| compound | system | theory | remark | piezoelectric modulus d33 [pm/V] | piezoelectric modulus d31 [pm/V] | piezoelectric modulus d15 [pm/V] | film piezoelectric modulus d33,f under substrate clamping, along c [pm/V] |
|---|---|---|---|---|---|---|---|
| wurtzite AlN with a B cation site fraction of 25% and every dopant column along c fully occupied | single-domain configuration, supercell of Al₃₆B₁₂N₄₈, σij = 0 for all components | HSE | the same calculation in r2SCAN+rVV10 missed its lab check | 4.7 | -1.8 | -1.1 | 3.44 |